| Formula | Case | Theory | Remark | Harmonic wavenumber [cm-1] |
|---|---|---|---|---|
| (101)-oriented alpha-cristobalite SiO<sub>2</sub> with 4.9 Q3 Si-OH surface sites per nm² | band of the O-H stretch of hydrogen-bonded OH bonded to Si (one mode per cell) at the reacting site after the step O-HfBr3* + H2S → O-HfBr2(SH)* + HBr (earlier: HfBr4 binds at O-H and loses Br as HBr), 1.6 nm² cell | rev-vdW-DF2 | such values missed their lab check in r2SCAN+rVV10; the product may have lower forms | 3263 |